tetragonal NpCuAsO (P4/nmm)
functional: r2SCAN meta-GGA
average DOS within approximately ±0.2 eV of the Fermi level: 0.827 states/eV per atom
electron spin polarization in an energy window around E_F: 87.95 %
largest on-site spin moment: 3.311 μB

rhombohedral In3BNAs3 (R3m)
functional: GGA-PBEsol
average DOS within approximately ±0.2 eV of the Fermi level: 0.229 states/eV per atom

tetragonal Co3CuAl4 (P4/mmm), under uniaxial strain of -1.2% in the [100] direction
functional: OFR2
average DOS within approximately ±0.2 eV of the Fermi level: 0.373 states/eV per atom

tetragonal CrAl4 (I4/m)
functional: DFT-LDA
average DOS within approximately ±0.2 eV of the Fermi level: 0.529 states/eV per atom
electron spin polarization in an energy window around E_F: -8.80 %
largest on-site spin moment: 0.286 μB